Calculated properties

crystal, space group, case, functional, remark, result
TaSi2, P6222, "W on Si's site, rich limits set by the pure elements or spontaneous vacancies, ignoring other compounds", optB86b-vdW on r2SCAN geometries, not checked against measurements, "solution energy of W under Ta-rich conditions, relative to bulk W 1.81 eV; solution energy of W under Si-rich conditions, relative to bulk W 2.49 eV"
Pb atom dissolved interstitially in amorphous Pd78Cu6Si16, -, "geometry-optimized from the largest cavities, site average", RPBE on r2SCAN geometries, not checked against measurements; a learned potential made the glass, "heat of solution relative to bulk Pb -0.02 eV; E_sol(TS) of the lowest-barrier hop, ref. bulk Pb 1.08 eV"
NiSi, Pnma, "phosphorus trapped by the silicon vacancy, 6 Ni and 2 Si around P, counting Si vacancy formation relative to pure Si, P supplied by PH3 with loss of H2", r2SCAN+rVV10 on rescaled r2SCAN geometries, not checked against measurements, E_sol (no ZPE) 0.01 eV; solution energy E_sol with r²SCAN ZPE -0.17 eV
Al3Ti, I4/mmm, "oxygen interstitial, minimum-energy configuration, O uptake from O2 gas", RPBE on rescaled r2SCAN geometries, not checked against measurements, E_sol (no ZPE) -1.74 eV; solution energy E_sol with r²SCAN ZPE -1.72 eV
RuSi, Pm-3m, "fluorine trapped by the ruthenium vacancy, F with 3 Si and 1 Ru neighbors, including Ru vacancy formation, chemical potentials from gaseous F2 for F and the pure element for Ru", RPBE on rescaled r2SCAN geometries, not checked against measurements, E_sol (no ZPE) 1.81 eV; solution energy E_sol with r²SCAN ZPE 1.83 eV
Mo atom dissolved interstitially in amorphous Nb2O5, -, "charge state q = +5, electron chemical potential at midgap, average over the cells' most stable sites", DD-PBE0 on r2SCAN geometries, not checked against measurements; a learned potential made the glass, dissolution energy with respect to a free Mo atom -10.89 eV
Ti, P6_3/mmc, "nitrogen interstitial, most favorable site, N 6-fold coordinated to Ti, μ_N referenced to NH3 consumed and H2 formed", r2SCAN, this method missed its lab check on heats of solution, E_sol (no ZPE) -3.24 eV; ZPE-corrected solution energy -3.66 eV
SiO2 glass with six Si atoms per OH group (represented by Si36O75H6), -, "one triplet O2 molecule, at the minimum-energy site of one simulation cell, centre 2.9 Å from the closest atom of the guest-free glass, closest contact O···H = 2.89 Å", rev-vdW-DF2 on r2SCAN+rVV10 geometries, not checked against measurements; the glass is a bond-switching model; the search can miss sites where the gas takes an electron or reacts, "dissolution energy (referenced to the free gas, negative if favorable) -0.24 eV"